Formula & System & Functional & Remark & Standard ΔG at 25 °C [kJ/mol] \\
\hline
the aqueous conversion of [Zn(C10H8N2)(H2O)4]²⁺ (octahedral, singlet, ligand bound by 2 ring N) to [Zn(C10H8N2)(H2O)3]²⁺ (trigonal bipyramidal, singlet, ligand bound by 2 ring N) & balanced by liquid water; ligand, in any protonation state: 2,2′-bipyridine & PBE0-D3(BJ)/SMD//B3LYP-D4 with no outer waters & not checked against measurements & 3.5 \\
aqueous conversion of [Hg(C2H4NO2)2(H2O)2] (distorted octahedral, singlet, ligand bound by 2 amine N and 2 carboxyl O) to [Hg(C2H4NO2)2(H2O)] (seesaw, singlet, ligand bound by 2 amine N and 1 carboxyl O) & balanced by liquid water; ligand, in any protonation state: glycinate & ωB97M-V/SMD//B3LYP-D4 with no outer waters & not checked against measurements & 0.2 \\